Computed values

A Gd substitutional on Mg in CdMg3Te4 (space group P-43m, no. 215) (chemically ordered alloy) was studied in DD-RSH-CAM, where its distance from the Gd atom to its nearest neighbour, Te (charge -1) equals 2.97 Å and its displacement of the Gd atom from the lattice site (charge -1) equals 0.33 Å.

A Gd substitutional on As in monoclinic As2Te3 (Wyckoff letter i, multiplicity 4, bonded to 3 Te, mean bond length 2.67 Å) was studied in r²SCAN+rVV10, where its distance from the Gd atom to its nearest neighbour, Te (charge 0) equals 3.05 Å and its displacement of the Gd atom from the lattice site (charge 0) equals 0.87 Å.

Within DD-RSH-CAM, Gd on Mo's site in 2H-MoTe2 (space group P63/mmc) is found to have a distance from the Gd atom to its nearest neighbour, Te (charge -3) of 2.93 Å and a displacement of the Gd atom from the lattice site (charge -3) of 0.00 Å.